DFT results

Calculations on Co3NiAg2Al15 (Cm) with PBEsol+DMFT yield a long-time d-shell moment in the paramagnet (maximum over sites) of 0.345 μB, a largest unscreened (instantaneous) d-shell local moment of 1.386 μB and a quasi-particle mass in units of the bare band mass of 1.457. With PBEsol+DMFT, we obtain for BaMnCoP2 (I-4m2) a long-time d-shell moment in the paramagnet (maximum over sites) of 0.513 μB, a largest unscreened (instantaneous) d-shell local moment of 2.021 μB and a quasi-particle mass in units of the bare band mass of 1.445. Calculations on Ti2F3Br3 (Amm2) with PBEsol+DMFT yield a long-time d-shell moment in the paramagnet (maximum over sites) of 0.381 μB and a largest unscreened (instantaneous) d-shell local moment of 1.325 μB. Calculations on Hf2TiV2N5 (R3m) with PBEsol+DMFT yield a long-time d-shell moment in the paramagnet (maximum over sites) of 1.284 μB and a largest unscreened (instantaneous) d-shell local moment of 2.112 μB.